Ta5C4N (space group R-3m) was studied in OFR2, where its formation energy from the elements equals -0.78 eV per atom.

PtAgF6 (space group R-3) (started as P-1) was studied in r²SCAN, where its N(E) within ~0.4 eV of EF equals 0.699 states/eV per atom and its relative energy E_rel (reference: R-3 structure) equals -0.02 meV/atom.

Within PBEsol, 6H-SiC (space group P63mc) is found to have a Debye temperature from elastic wave velocities of 1144 K. In experiments on it, the Debye temperature is 1200 K (6H, 300 K).

MnFe5CoNi (space group Immm) (+1.5% (001) biaxial strain) was studied in MEAM (force field), where its total energy per atom referenced to zero strain equals 2.426 meV/atom and its average in-plane stress (tensile positive) equals 2.268 GPa.

Within rev-vdW-DF2, ordered MoS0.5Se1.5 (space group P3m1) (+1.5% (0001) biaxial strain) is found to have a total energy per atom referenced to zero strain of 5.837 meV/atom and an average in-plane stress (tensile positive) of 3.225 GPa.

Within PBEsol, B2 AgSc (space group Pm-3m) is found to have a volumetric mass density of 6.566 g/cm³, a mean NN distance of 2.928 Å, a length of lattice vector a of 3.381 Å and an average distance from the Sc site to its 8 nearest neighbors of 2.928 Å. In experiments on it, a = 3.412 Å (CsCl type, 298 K).

CdMnSi (space group P4/nmm) was studied in PBEsol (remark: not the ground state), where its wavenumber of the lowest-lying optical phonon at the Brillouin zone centre (negative if imaginary) equals 88.96 cm^-1.

Within PET-OMat-S (machine-learned potential), Pd2Ni2Al (space group I4/mmm) is found to have a volume per atom of 13.2 Å^3/atom.

B5PAs3Sb (space group R3m) (-1% (0001) biaxial strain) was studied in r²SCAN, where its reciprocal of the direction-averaged inverse hole effective mass equals 0.284 m0, its total energy per atom referenced to zero strain equals 3.322 meV/atom and its average in-plane stress (tensile positive) equals -3.737 GPa.

SrY2S3 (space group Immm) was studied in PET-OMat-S (machine-learned potential), where its wavenumber of the lowest-lying optical phonon at the Brillouin zone centre (negative if imaginary) equals 95.35 cm^-1.

SrCu2Se4 (space group I41/a) (+1.2% biaxial strain in the (001) plane) was studied in optPBE-vdW, where its volume per atom equals 25.7 Å^3/atom.

Ba5As2OSe (space group P4/mmm) (on the lattice of Ba5Sb2OSe) was studied in revTPSS, where its computed band gap equals 0.75 eV.

Within r²SCAN, TaCu8 (space group I4/mmm) is found to have a N(E) within ~0.2 eV of EF of 0.548 states/eV per atom.

Sc4Fe (space group I4/m) (-1.5% [001] uniaxial strain) was studied in PET-OMat-S (machine-learned potential), where its volume per atom equals 20.9 Å^3/atom.

LaInMgTeSe2 (space group Pm) was studied in r²SCAN, where its electron effective mass m* equals 1.01 m0.

Within HSE12s+SOC, LiAgPb2S3 (space group Cm) is found to have an electron effective mass m* of 0.31 m0.

ordered PtSSe0.5Te0.5 (space group P1) (P1 configuration, 58% heteroatomic pairs) was studied in rev-vdW-DF2, where its N(E) within ~0.4 eV of EF equals 0.272 states/eV per atom and its configurational energy relative to the ordered Cm structure containing 46% unlike pairs equals -5.105 meV/atom.

ordered W0.5Mo0.5Ru (space group P4/mmm) was studied in HSE12s, where its computed band gap equals 0.00 eV.

Within r²SCAN, AuPt2CoGe2 (space group P-6m2) is found to have a formation energy from the elements of 0.15 eV per atom.

Sr2ScAuO6 (space group Fm-3m) (under an applied pressure of 3 GPa) was studied in r²SCAN, where its computed smallest valence-to-conduction band gap at the same k-point equals 1.958 eV.

Within vdW-DF2, GaIn4As2Sb3 (space group I-4m2) (+1% uniaxial strain along [100]) is found to have a total energy per atom referenced to zero strain of 0.331 meV/atom and a σ_uniaxial (tensile > 0) of 0.375 GPa.

Within rev-vdW-DF2, Hf2TiTe6 (space group C2/m) is found to have a volume per atom of 29.8 Å^3/atom.

HgPb4SSe4 (space group I4/m) was studied in PBEsol, where its volume per atom equals 26.9 Å^3/atom.

AuTaBr6 (space group R-3) (at 2 GPa) was studied in PET-OMAD-S+D3(BJ) (machine-learned potential), where its volume per atom equals 24.6 Å^3/atom.